compound	symmetry	functional	result
GdYI5Br	#1	r2SCAN+rVV10	density 4.80 g/cm³; energy above competing phases 8 meV/atom; cohesive energy 3.86 eV/atom
Ba3Ir4Pb4	#217	r2SCAN	formation energy -0.31 eV/atom